Relaxed structures from a DFT study of an adlayer of atomic H on Al-terminated Ni2Al3(10-11)

They can include metastable forms and reference structures, such as a clean host or a free molecule. Learned potentials proposed many of the starting structures, and made any amorphous part.

A slab (Al60H15Ni30), relaxed in rev-vdW-DF2 with the first 50 atoms held:
105
Lattice="11.7163 0 0 -5.5533 10.3166 0 0 0 22.5" pbc="T T F"
Al 5.361 1.13 6
Al 1.908 3.193 6
Al -1.546 5.256 6
Al 6.716 7.32 6
Al 3.262 9.383 6
Al 2.685 0.572 6.107
Al 8.154 1.882 6.054
Al -0.769 2.635 6.107
Al 4.7 3.946 6.054
Al 7.493 4.698 6.107
Al 1.246 6.009 6.054
Al 4.039 6.762 6.107
Al -2.208 8.072 6.054
Al 0.585 8.825 6.107
Al 6.055 10.136 6.054
Ni 9.837 0.777 7.418
Ni 6.383 2.841 7.418
Ni 2.929 4.904 7.418
Ni -0.524 6.967 7.418
Ni -3.978 9.031 7.418
Ni 7.162 0.221 7.528
Ni 3.708 2.284 7.528
Ni 0.254 4.348 7.528
Ni -3.2 6.411 7.528
Ni 5.063 8.474 7.528
Al 2.598 0.427 8.839
Al -0.856 2.49 8.839
Al 7.407 4.553 8.839
Al 3.953 6.617 8.839
Al 0.499 8.68 8.839
Al 5.391 1.179 8.892
Al 8.184 1.932 8.946
Al 1.937 3.243 8.892
Al 4.73 3.995 8.946
Al -1.517 5.306 8.892
Al 1.276 6.059 8.946
Al 6.746 7.369 8.892
Al -2.178 8.122 8.946
Al 3.292 9.433 8.892
Al 6.085 10.185 8.946
Ni 7.074 0.074 10.257
Ni 3.62 2.138 10.257
Ni 0.166 4.201 10.257
Ni -3.287 6.264 10.257
Ni 4.975 8.328 10.257
Ni 0.945 1.582 10.366
Ni 9.207 3.645 10.366
Ni 5.753 5.708 10.366
Ni 2.299 7.771 10.366
Ni -1.155 9.835 10.366
Al 2.613 0.427 11.748
Al 8.082 1.832 11.695
Al -0.824 2.539 11.731
Al 1.947 3.298 11.728
Al 4.628 3.814 11.691
Al 7.431 4.558 11.706
Al -1.476 5.395 11.737
Al 1.184 5.926 11.676
Al 3.95 6.595 11.661
Al -2.284 7.989 11.705
Al 0.56 8.787 11.748
Al 3.336 9.517 11.702
Al 5.982 10.02 11.694
Al 5.428 1.222 11.781
Al 6.753 7.381 11.808
Ni 5.622 5.502 13.035
Ni 9.815 0.94 13.128
Ni 0.865 1.356 13.066
Ni -0.423 7.132 13.063
Ni 2.289 7.64 13.053
Ni -1.243 9.72 13.143
Ni 6.431 2.898 13.275
Ni 9.207 3.572 13.284
Ni 2.897 4.976 13.295
Ni -4.007 8.995 13.406
Al 3.166 9.477 14.343
Al 1.915 3.114 14.354
Al -1.427 5.376 14.408
Al 4.025 6.717 14.406
Al 5.289 1.169 14.503
Al 7.418 4.662 14.46
Al 6.639 7.216 14.549
Al 2.589 0.449 14.636
Al 1.189 6.082 14.616
Al -2.129 7.997 14.645
Al 5.878 10.135 14.637
Al 8.144 1.906 14.716
Al -0.713 2.389 14.669
Al 4.643 3.912 14.672
H 3.584 2.253 14.825
Al 0.43 8.604 14.791
H 1.711 9.702 15.349
H 4.543 9.264 15.436
H 0.608 3.187 15.547
H -0.085 5.196 15.482
H -2.288 6.441 15.465
H 7.313 5.945 15.627
H 5.19 7.181 15.614
H -0.458 1.069 15.885
H 1.072 7.278 15.887
H -1.031 8.466 15.925
H 5.503 0.841 16.069
H 2.441 0.553 16.236
H 8.303 1.864 16.319
H 4.779 4.173 16.259

A slab (Al60H15Ni30), relaxed in rev-vdW-DF2 with the first 50 atoms held:
105
Lattice="11.7163 0 0 -5.5533 10.3166 0 0 0 22.5" pbc="T T F"
Al 5.361 1.13 6
Al 1.908 3.193 6
Al -1.546 5.256 6
Al 6.716 7.32 6
Al 3.262 9.383 6
Al 2.685 0.572 6.107
Al 8.154 1.882 6.054
Al -0.769 2.635 6.107
Al 4.7 3.946 6.054
Al 7.493 4.698 6.107
Al 1.246 6.009 6.054
Al 4.039 6.762 6.107
Al -2.208 8.072 6.054
Al 0.585 8.825 6.107
Al 6.055 10.136 6.054
Ni 9.837 0.777 7.418
Ni 6.383 2.841 7.418
Ni 2.929 4.904 7.418
Ni -0.524 6.967 7.418
Ni -3.978 9.031 7.418
Ni 7.162 0.221 7.528
Ni 3.708 2.284 7.528
Ni 0.254 4.348 7.528
Ni -3.2 6.411 7.528
Ni 5.063 8.474 7.528
Al 2.598 0.427 8.839
Al -0.856 2.49 8.839
Al 7.407 4.553 8.839
Al 3.953 6.617 8.839
Al 0.499 8.68 8.839
Al 5.391 1.179 8.892
Al 8.184 1.932 8.946
Al 1.937 3.243 8.892
Al 4.73 3.995 8.946
Al -1.517 5.306 8.892
Al 1.276 6.059 8.946
Al 6.746 7.369 8.892
Al -2.178 8.122 8.946
Al 3.292 9.433 8.892
Al 6.085 10.185 8.946
Ni 7.074 0.074 10.257
Ni 3.62 2.138 10.257
Ni 0.166 4.201 10.257
Ni -3.287 6.264 10.257
Ni 4.975 8.328 10.257
Ni 0.945 1.582 10.366
Ni 9.207 3.645 10.366
Ni 5.753 5.708 10.366
Ni 2.299 7.771 10.366
Ni -1.155 9.835 10.366
Al 2.607 0.418 11.722
Al 5.437 1.257 11.71
Al 8.087 1.836 11.652
Al -0.856 2.526 11.726
Al 4.623 3.824 11.659
Al 7.483 4.638 11.743
Al -1.457 5.397 11.734
Al 1.201 5.899 11.695
Al 3.953 6.597 11.683
Al -2.266 7.992 11.729
Al 0.559 8.771 11.745
Al 3.304 9.497 11.73
Al 5.944 10.016 11.694
Al 1.946 3.25 11.796
Al 6.754 7.402 11.809
Ni 0.807 1.343 13.027
Ni 6.473 2.97 13.048
Ni 5.628 5.512 12.999
Ni -0.419 7.136 13.089
Ni 2.284 7.591 13.082
Ni 9.739 0.911 13.187
Ni 9.181 3.573 13.213
Ni -1.203 9.753 13.196
Ni 2.906 4.856 13.419
Ni -3.997 8.981 13.494
Al 5.421 1.22 14.369
Al -1.485 5.355 14.399
Al 4.049 6.663 14.423
Al 3.193 9.392 14.397
Al 2.597 0.506 14.479
Al 1.808 3.057 14.504
Al 6.67 7.111 14.521
Al 8.027 1.906 14.631
Al -0.799 2.379 14.633
Al 4.74 3.839 14.582
Al 1.162 6.012 14.626
Al 5.894 10.118 14.648
Al -2.112 7.998 14.693
Al 7.28 4.416 14.788
Al 0.482 8.526 14.843
H 4.538 2.29 15.391
H 4.606 9.184 15.432
H 6.699 1.055 15.495
H -0.134 5.147 15.454
H -2.275 6.425 15.499
H 2.464 1.785 15.636
H 0.442 3.148 15.586
H 7.395 5.944 15.606
H 5.215 7.096 15.636
H 1.834 9.392 15.556
H -0.449 1.017 15.893
H 7.892 3.081 15.934
H 5.769 4.279 15.889
H 1.069 7.158 15.925
H -0.998 8.44 15.976

A slab (Al60H15Ni30), relaxed in rev-vdW-DF2 with the first 50 atoms held:
105
Lattice="11.7163 0 0 -5.5533 10.3166 0 0 0 22.5" pbc="T T F"
Al 5.361 1.13 6
Al 1.908 3.193 6
Al -1.546 5.256 6
Al 6.716 7.32 6
Al 3.262 9.383 6
Al 2.685 0.572 6.107
Al 8.154 1.882 6.054
Al -0.769 2.635 6.107
Al 4.7 3.946 6.054
Al 7.493 4.698 6.107
Al 1.246 6.009 6.054
Al 4.039 6.762 6.107
Al -2.208 8.072 6.054
Al 0.585 8.825 6.107
Al 6.055 10.136 6.054
Ni 9.837 0.777 7.418
Ni 6.383 2.841 7.418
Ni 2.929 4.904 7.418
Ni -0.524 6.967 7.418
Ni -3.978 9.031 7.418
Ni 7.162 0.221 7.528
Ni 3.708 2.284 7.528
Ni 0.254 4.348 7.528
Ni -3.2 6.411 7.528
Ni 5.063 8.474 7.528
Al 2.598 0.427 8.839
Al -0.856 2.49 8.839
Al 7.407 4.553 8.839
Al 3.953 6.617 8.839
Al 0.499 8.68 8.839
Al 5.391 1.179 8.892
Al 8.184 1.932 8.946
Al 1.937 3.243 8.892
Al 4.73 3.995 8.946
Al -1.517 5.306 8.892
Al 1.276 6.059 8.946
Al 6.746 7.369 8.892
Al -2.178 8.122 8.946
Al 3.292 9.433 8.892
Al 6.085 10.185 8.946
Ni 7.074 0.074 10.257
Ni 3.62 2.138 10.257
Ni 0.166 4.201 10.257
Ni -3.287 6.264 10.257
Ni 4.975 8.328 10.257
Ni 0.945 1.582 10.366
Ni 9.207 3.645 10.366
Ni 5.753 5.708 10.366
Ni 2.299 7.771 10.366
Ni -1.155 9.835 10.366
Al 5.43 1.228 11.711
Al 8.093 1.813 11.673
Al 4.623 3.819 11.669
Al 7.427 4.562 11.678
Al -1.461 5.399 11.7
Al 1.228 5.902 11.688
Al 3.954 6.607 11.667
Al -2.264 7.968 11.693
Al 0.559 8.78 11.745
Al 3.341 9.502 11.746
Al 5.991 10.062 11.673
Al 2.586 0.452 11.776
Al -0.826 2.545 11.754
Al 1.951 3.275 11.801
Al 6.751 7.394 11.796
Ni 5.645 5.503 13.008
Ni -0.357 7.114 13.116
Ni 2.279 7.644 13.112
Ni -1.29 9.678 13.072
Ni 9.812 0.932 13.184
Ni 6.43 2.899 13.191
Ni 9.131 3.552 13.188
Ni 0.845 1.428 13.257
Ni 2.975 4.95 13.258
Ni -3.962 8.968 13.392
Al 5.251 1.171 14.327
Al -1.409 5.313 14.315
Al 7.418 4.632 14.434
Al 4.062 6.684 14.412
Al 3.214 9.434 14.442
Al 1.936 3.208 14.547
Al 6.684 7.173 14.531
Al 5.885 10.005 14.451
Al 2.602 0.429 14.684
Al 8.077 1.886 14.671
Al -0.848 2.535 14.683
Al 4.694 3.894 14.651
Al 1.255 6.018 14.659
Al -2.063 7.966 14.666
Al 0.42 8.85 14.742
H 3.816 2.115 14.871
H 0.057 4.492 14.926
H -2.15 6.379 15.505
H 4.677 9.246 15.472
H 5.83 0.234 15.599
H 7.39 5.915 15.599
H 5.248 7.131 15.612
H 1.964 9.37 15.619
H -0.871 8.424 15.918
H 1.904 3.194 16.151
H 4.973 4.163 16.218
H 1.262 6.42 16.227
H 2.76 0.283 16.275
H 7.999 1.847 16.275
H -0.923 2.471 16.282

A slab (Al60H15Ni30), relaxed in rev-vdW-DF2 with the first 50 atoms held:
105
Lattice="11.7163 0 0 -5.5533 10.3166 0 0 0 22.5" pbc="T T F"
Al 5.361 1.13 6
Al 1.908 3.193 6
Al -1.546 5.256 6
Al 6.716 7.32 6
Al 3.262 9.383 6
Al 2.685 0.572 6.107
Al 8.154 1.882 6.054
Al -0.769 2.635 6.107
Al 4.7 3.946 6.054
Al 7.493 4.698 6.107
Al 1.246 6.009 6.054
Al 4.039 6.762 6.107
Al -2.208 8.072 6.054
Al 0.585 8.825 6.107
Al 6.055 10.136 6.054
Ni 9.837 0.777 7.418
Ni 6.383 2.841 7.418
Ni 2.929 4.904 7.418
Ni -0.524 6.967 7.418
Ni -3.978 9.031 7.418
Ni 7.162 0.221 7.528
Ni 3.708 2.284 7.528
Ni 0.254 4.348 7.528
Ni -3.2 6.411 7.528
Ni 5.063 8.474 7.528
Al 2.598 0.427 8.839
Al -0.856 2.49 8.839
Al 7.407 4.553 8.839
Al 3.953 6.617 8.839
Al 0.499 8.68 8.839
Al 5.391 1.179 8.892
Al 8.184 1.932 8.946
Al 1.937 3.243 8.892
Al 4.73 3.995 8.946
Al -1.517 5.306 8.892
Al 1.276 6.059 8.946
Al 6.746 7.369 8.892
Al -2.178 8.122 8.946
Al 3.292 9.433 8.892
Al 6.085 10.185 8.946
Ni 7.074 0.074 10.257
Ni 3.62 2.138 10.257
Ni 0.166 4.201 10.257
Ni -3.287 6.264 10.257
Ni 4.975 8.328 10.257
Ni 0.945 1.582 10.366
Ni 9.207 3.645 10.366
Ni 5.753 5.708 10.366
Ni 2.299 7.771 10.366
Ni -1.155 9.835 10.366
Al 8.117 1.82 11.649
Al 2.572 0.409 11.684
Al 5.435 1.237 11.717
Al -0.849 2.555 11.734
Al 4.652 3.796 11.677
Al 7.461 4.59 11.734
Al 1.197 5.906 11.717
Al 3.95 6.585 11.684
Al -2.274 7.98 11.717
Al 3.322 9.498 11.716
Al 5.946 10.023 11.677
Al 1.954 3.256 11.803
Al -1.462 5.398 11.768
Al 6.749 7.391 11.803
Al 0.572 8.802 11.761
Ni 0.808 1.361 13.013
Ni 5.623 5.483 13.013
Ni 9.805 0.909 13.122
Ni 6.515 2.874 13.122
Ni -0.392 7.19 13.118
Ni 2.297 7.619 13.082
Ni -1.288 9.761 13.083
Ni 9.174 3.59 13.325
Ni 2.92 4.862 13.451
Ni -4.011 9.002 13.451
Al 2.598 0.539 14.428
Al 5.389 1.141 14.385
Al -1.459 5.403 14.437
Al 4.052 6.671 14.428
Al 3.258 9.413 14.384
Al 1.802 3.074 14.508
Al 6.661 7.17 14.508
Al -0.796 2.381 14.638
Al 4.774 3.824 14.631
Al 7.282 4.555 14.639
Al 5.912 10.143 14.631
Al 8.126 1.836 14.657
Al 1.183 6.1 14.662
Al -2.099 8.059 14.662
Al 0.499 8.684 14.955
H 4.543 2.278 15.42
H 4.661 9.207 15.419
H -0.106 5.222 15.499
H -2.26 6.508 15.499
H 5.907 0.096 15.615
H 2.448 1.794 15.618
H 0.433 3.19 15.57
H 7.412 6.02 15.57
H 5.228 7.133 15.618
H 2.089 9.373 15.61
H -0.453 1.049 15.877
H 5.945 4.226 15.877
H 1.081 7.26 15.964
H -1.028 8.519 15.965
H 8.125 1.834 16.276

A slab (Al60H18Ni30), relaxed in rev-vdW-DF2 with the first 50 atoms held:
108
Lattice="11.7163 0 0 -5.5533 10.3166 0 0 0 22.5" pbc="T T F"
Al 5.361 1.13 6
Al 1.908 3.193 6
Al -1.546 5.256 6
Al 6.716 7.32 6
Al 3.262 9.383 6
Al 2.685 0.572 6.107
Al 8.154 1.882 6.054
Al -0.769 2.635 6.107
Al 4.7 3.946 6.054
Al 7.493 4.698 6.107
Al 1.246 6.009 6.054
Al 4.039 6.762 6.107
Al -2.208 8.072 6.054
Al 0.585 8.825 6.107
Al 6.055 10.136 6.054
Ni 9.837 0.777 7.418
Ni 6.383 2.841 7.418
Ni 2.929 4.904 7.418
Ni -0.524 6.967 7.418
Ni -3.978 9.031 7.418
Ni 7.162 0.221 7.528
Ni 3.708 2.284 7.528
Ni 0.254 4.348 7.528
Ni -3.2 6.411 7.528
Ni 5.063 8.474 7.528
Al 2.598 0.427 8.839
Al -0.856 2.49 8.839
Al 7.407 4.553 8.839
Al 3.953 6.617 8.839
Al 0.499 8.68 8.839
Al 5.391 1.179 8.892
Al 8.184 1.932 8.946
Al 1.937 3.243 8.892
Al 4.73 3.995 8.946
Al -1.517 5.306 8.892
Al 1.276 6.059 8.946
Al 6.746 7.369 8.892
Al -2.178 8.122 8.946
Al 3.292 9.433 8.892
Al 6.085 10.185 8.946
Ni 7.074 0.074 10.257
Ni 3.62 2.138 10.257
Ni 0.166 4.201 10.257
Ni -3.287 6.264 10.257
Ni 4.975 8.328 10.257
Ni 0.945 1.582 10.366
Ni 9.207 3.645 10.366
Ni 5.753 5.708 10.366
Ni 2.299 7.771 10.366
Ni -1.155 9.835 10.366
Al 2.575 0.398 11.694
Al 5.465 1.263 11.687
Al 8.13 1.819 11.701
Al -0.798 2.571 11.719
Al 1.957 3.306 11.706
Al 4.609 3.833 11.654
Al 7.421 4.545 11.72
Al -1.477 5.403 11.749
Al 1.177 5.95 11.693
Al 3.969 6.64 11.738
Al -2.29 7.982 11.665
Al 3.349 9.537 11.668
Al 5.992 10.017 11.676
Al 6.753 7.359 11.798
Al 0.561 8.787 11.766
Ni 9.914 0.954 13.086
Ni 0.888 1.365 13.065
Ni 5.594 5.451 13.061
Ni -0.454 7.156 13.129
Ni 2.277 7.667 13.107
Ni -1.288 9.694 13.138
Ni 2.905 4.986 13.189
Ni 9.211 3.563 13.298
Ni 6.481 2.81 13.36
Ni -4.089 8.971 13.406
H 4.009 0.753 13.813
Al 1.894 3.173 14.326
Al 3.274 9.562 14.274
Al 5.752 0.87 14.422
Al -1.379 5.339 14.441
Al 4.601 3.654 14.527
Al 7.414 4.685 14.463
Al 6.48 7.184 14.513
Al -2.361 7.844 14.554
H 2.793 7.88 14.565
Al 5.855 10.118 14.622
Al 2.427 0.392 14.696
Al -0.675 2.375 14.665
Al 1.268 6.136 14.722
Al 8.285 1.902 14.785
Al 3.981 6.093 15.005
Al 0.025 8.548 15.044
H 7.62 0.132 15.062
H 3.344 2.538 15.145
H -2.416 6.3 15.42
H 0.601 3.23 15.541
H 4.524 9.289 15.472
H -0.053 5.275 15.58
H 7.21 5.913 15.656
H 5.168 7.169 15.696
H 0.113 10.165 15.824
H -0.395 1.038 15.887
H 4.557 4.641 15.958
H 0.906 7.525 16.033
H -1.468 8.359 15.973
H 2.663 6.253 16.065
H 2.765 0.489 16.257
H 8.498 1.985 16.382

A slab (Al60H18Ni30), relaxed in rev-vdW-DF2 with the first 50 atoms held:
108
Lattice="11.7163 0 0 -5.5533 10.3166 0 0 0 22.5" pbc="T T F"
Al 5.361 1.13 6
Al 1.908 3.193 6
Al -1.546 5.256 6
Al 6.716 7.32 6
Al 3.262 9.383 6
Al 2.685 0.572 6.107
Al 8.154 1.882 6.054
Al -0.769 2.635 6.107
Al 4.7 3.946 6.054
Al 7.493 4.698 6.107
Al 1.246 6.009 6.054
Al 4.039 6.762 6.107
Al -2.208 8.072 6.054
Al 0.585 8.825 6.107
Al 6.055 10.136 6.054
Ni 9.837 0.777 7.418
Ni 6.383 2.841 7.418
Ni 2.929 4.904 7.418
Ni -0.524 6.967 7.418
Ni -3.978 9.031 7.418
Ni 7.162 0.221 7.528
Ni 3.708 2.284 7.528
Ni 0.254 4.348 7.528
Ni -3.2 6.411 7.528
Ni 5.063 8.474 7.528
Al 2.598 0.427 8.839
Al -0.856 2.49 8.839
Al 7.407 4.553 8.839
Al 3.953 6.617 8.839
Al 0.499 8.68 8.839
Al 5.391 1.179 8.892
Al 8.184 1.932 8.946
Al 1.937 3.243 8.892
Al 4.73 3.995 8.946
Al -1.517 5.306 8.892
Al 1.276 6.059 8.946
Al 6.746 7.369 8.892
Al -2.178 8.122 8.946
Al 3.292 9.433 8.892
Al 6.085 10.185 8.946
Ni 7.074 0.074 10.257
Ni 3.62 2.138 10.257
Ni 0.166 4.201 10.257
Ni -3.287 6.264 10.257
Ni 4.975 8.328 10.257
Ni 0.945 1.582 10.366
Ni 9.207 3.645 10.366
Ni 5.753 5.708 10.366
Ni 2.299 7.771 10.366
Ni -1.155 9.835 10.366
Al 2.598 0.424 11.707
Al 5.44 1.259 11.69
Al 8.136 1.799 11.688
Al -0.792 2.575 11.719
Al 1.963 3.318 11.723
Al 4.607 3.847 11.665
Al 7.418 4.537 11.717
Al -1.471 5.39 11.722
Al 1.203 5.95 11.683
Al -2.291 7.972 11.664
Al 3.346 9.532 11.687
Al 6.011 10.012 11.668
Al 3.966 6.668 11.783
Al 6.757 7.356 11.799
Al 0.536 8.79 11.765
Ni 0.91 1.383 13.05
Ni 9.939 0.938 13.07
Ni 5.603 5.454 13.081
Ni -0.457 7.105 13.074
Ni 2.218 7.717 13.147
Ni -1.334 9.684 13.12
Ni 9.198 3.518 13.247
Ni 2.942 5.003 13.28
Ni 6.524 2.754 13.364
Ni -4.026 8.96 13.382
Al 5.809 0.793 14.307
Al 3.346 9.536 14.323
Al 1.925 3.152 14.355
Al 7.438 4.627 14.45
Al -1.431 5.295 14.39
H 4.16 0.184 14.463
Al 4.652 3.606 14.525
Al 6.601 7.151 14.52
Al 1.19 5.992 14.601
Al -2.273 7.846 14.567
H 2.674 7.921 14.619
Al 5.909 10.08 14.566
Al 2.401 0.41 14.707
Al -0.668 2.333 14.688
Al 8.337 1.865 14.826
Al 0.221 8.384 14.945
H 3.4 2.45 15.094
Al 4.126 6.052 15.162
H 8.064 0.149 15.432
H -2.318 6.312 15.45
H 4.669 9.155 15.383
H -0.104 5.1 15.451
H 0.628 3.136 15.584
H 7.346 5.842 15.627
H 0.542 9.929 15.609
H 5.445 7.141 15.749
H -0.351 0.963 15.86
H -1.286 8.366 15.916
H 4.706 4.5 15.99
H 0.931 7.159 15.959
H 2.541 0.501 16.301
H 8.746 2.224 16.353
H 3.195 6.51 16.39

A slab (Al60H18Ni30), relaxed in rev-vdW-DF2 with the first 50 atoms held:
108
Lattice="11.7163 0 0 -5.5533 10.3166 0 0 0 22.5" pbc="T T F"
Al 5.361 1.13 6
Al 1.908 3.193 6
Al -1.546 5.256 6
Al 6.716 7.32 6
Al 3.262 9.383 6
Al 2.685 0.572 6.107
Al 8.154 1.882 6.054
Al -0.769 2.635 6.107
Al 4.7 3.946 6.054
Al 7.493 4.698 6.107
Al 1.246 6.009 6.054
Al 4.039 6.762 6.107
Al -2.208 8.072 6.054
Al 0.585 8.825 6.107
Al 6.055 10.136 6.054
Ni 9.837 0.777 7.418
Ni 6.383 2.841 7.418
Ni 2.929 4.904 7.418
Ni -0.524 6.967 7.418
Ni -3.978 9.031 7.418
Ni 7.162 0.221 7.528
Ni 3.708 2.284 7.528
Ni 0.254 4.348 7.528
Ni -3.2 6.411 7.528
Ni 5.063 8.474 7.528
Al 2.598 0.427 8.839
Al -0.856 2.49 8.839
Al 7.407 4.553 8.839
Al 3.953 6.617 8.839
Al 0.499 8.68 8.839
Al 5.391 1.179 8.892
Al 8.184 1.932 8.946
Al 1.937 3.243 8.892
Al 4.73 3.995 8.946
Al -1.517 5.306 8.892
Al 1.276 6.059 8.946
Al 6.746 7.369 8.892
Al -2.178 8.122 8.946
Al 3.292 9.433 8.892
Al 6.085 10.185 8.946
Ni 7.074 0.074 10.257
Ni 3.62 2.138 10.257
Ni 0.166 4.201 10.257
Ni -3.287 6.264 10.257
Ni 4.975 8.328 10.257
Ni 0.945 1.582 10.366
Ni 9.207 3.645 10.366
Ni 5.753 5.708 10.366
Ni 2.299 7.771 10.366
Ni -1.155 9.835 10.366
Al 2.615 0.404 11.748
Al 8.066 1.836 11.729
Al -0.843 2.527 11.718
Al 1.958 3.341 11.677
Al 4.61 3.84 11.665
Al 7.422 4.544 11.709
Al 1.19 5.934 11.653
Al 3.984 6.669 11.723
Al -2.263 7.967 11.656
Al 0.549 8.742 11.694
Al 3.331 9.55 11.658
Al 6.007 10.001 11.74
Al 5.403 1.218 11.784
Al -1.48 5.369 11.758
Al 6.781 7.379 11.782
Ni 5.625 5.502 13.027
Ni 0.872 1.416 13.061
Ni -0.399 7.073 13.073
Ni 2.294 7.658 13.115
Ni -1.241 9.639 13.114
Ni 9.829 0.947 13.182
Ni 2.903 5.036 13.152
Ni -3.924 8.991 13.334
Ni 6.383 2.869 13.379
Ni 9.207 3.56 13.364
H 2.217 1.592 13.797
Al 3.636 9.181 14.239
Al 1.919 3.302 14.367
Al 7.416 4.75 14.429
Al 5.391 1.008 14.475
Al -1.322 5.314 14.474
Al 6.603 7.259 14.49
Al -2.161 7.824 14.529
Al 0.627 8.742 14.505
H 9.139 0.601 14.597
Al 4.58 3.857 14.584
Al -0.692 2.457 14.657
Al 1.303 6.223 14.809
Al -5.391 10.237 14.837
Al 8.061 2.055 14.871
Al 3.963 6.351 14.853
Al -2.584 10.249 15.1
H 3.299 2.825 15.327
H 1.044 10.271 15.285
H 4.939 9.294 15.424
H 0.636 3.268 15.521
H -2.224 6.36 15.523
H 0.01 5.346 15.634
H 7.313 5.984 15.618
H 5.275 7.216 15.645
H 4.298 0.899 15.84
H -0.496 1.232 15.913
H 4.52 4.905 15.933
H 0.744 7.729 15.886
H 2.642 6.39 16.024
H -2.105 8.8 16.017
H 1.658 0.34 16.066
H 8.219 1.883 16.456

A slab (Al60H18Ni30), relaxed in rev-vdW-DF2 with the first 50 atoms held:
108
Lattice="11.7163 0 0 -5.5533 10.3166 0 0 0 22.5" pbc="T T F"
Al 5.361 1.13 6
Al 1.908 3.193 6
Al -1.546 5.256 6
Al 6.716 7.32 6
Al 3.262 9.383 6
Al 2.685 0.572 6.107
Al 8.154 1.882 6.054
Al -0.769 2.635 6.107
Al 4.7 3.946 6.054
Al 7.493 4.698 6.107
Al 1.246 6.009 6.054
Al 4.039 6.762 6.107
Al -2.208 8.072 6.054
Al 0.585 8.825 6.107
Al 6.055 10.136 6.054
Ni 9.837 0.777 7.418
Ni 6.383 2.841 7.418
Ni 2.929 4.904 7.418
Ni -0.524 6.967 7.418
Ni -3.978 9.031 7.418
Ni 7.162 0.221 7.528
Ni 3.708 2.284 7.528
Ni 0.254 4.348 7.528
Ni -3.2 6.411 7.528
Ni 5.063 8.474 7.528
Al 2.598 0.427 8.839
Al -0.856 2.49 8.839
Al 7.407 4.553 8.839
Al 3.953 6.617 8.839
Al 0.499 8.68 8.839
Al 5.391 1.179 8.892
Al 8.184 1.932 8.946
Al 1.937 3.243 8.892
Al 4.73 3.995 8.946
Al -1.517 5.306 8.892
Al 1.276 6.059 8.946
Al 6.746 7.369 8.892
Al -2.178 8.122 8.946
Al 3.292 9.433 8.892
Al 6.085 10.185 8.946
Ni 7.074 0.074 10.257
Ni 3.62 2.138 10.257
Ni 0.166 4.201 10.257
Ni -3.287 6.264 10.257
Ni 4.975 8.328 10.257
Ni 0.945 1.582 10.366
Ni 9.207 3.645 10.366
Ni 5.753 5.708 10.366
Ni 2.299 7.771 10.366
Ni -1.155 9.835 10.366
Al 2.61 0.432 11.737
Al 8.077 1.843 11.709
Al -0.833 2.549 11.736
Al 1.96 3.293 11.704
Al 4.642 3.832 11.682
Al -1.477 5.391 11.743
Al 1.188 5.914 11.68
Al 3.969 6.614 11.697
Al -2.283 7.995 11.699
Al 3.336 9.512 11.692
Al 5.987 10.028 11.682
Al 5.432 1.242 11.765
Al 7.434 4.575 11.751
Al 6.758 7.389 11.805
Al 0.574 8.802 11.75
Ni 2.283 7.616 13.038
Ni 9.839 0.917 13.107
Ni 0.862 1.38 13.059
Ni 5.607 5.518 13.096
Ni -0.415 7.142 13.052
Ni -1.231 9.731 13.126
Ni 2.907 4.968 13.193
Ni 6.445 2.918 13.251
Ni 9.177 3.573 13.317
Ni -3.986 9.043 13.37
Al 1.886 3.174 14.323
Al 3.171 9.373 14.349
H 9.063 0.797 14.445
Al -1.376 5.386 14.404
Al 5.32 1.184 14.473
Al 6.591 7.317 14.51
Al 2.611 0.497 14.618
Al -0.737 2.442 14.65
Al 4.614 3.882 14.632
Al 7.392 4.794 14.57
Al 3.957 6.634 14.595
Al -2.149 8.006 14.627
Al 5.926 10.169 14.635
H 3.595 2.21 14.762
Al 1.343 6.172 14.764
Al 0.397 8.671 14.78
Al 7.921 2.366 15.109
H 1.738 9.722 15.31
H -2.257 6.437 15.45
H 4.563 9.289 15.414
H 0.59 3.24 15.521
H -0.01 5.289 15.493
H 7.382 6.251 15.571
H 5.249 7.311 15.591
H -0.521 1.127 15.854
H 2.891 6.393 15.915
H 0.941 7.46 15.907
H -1.109 8.52 15.903
H 5.513 0.804 16.039
H 7.487 3.927 16.02
H 2.427 0.566 16.217
H 4.649 4.148 16.221
H 8.354 1.631 16.456
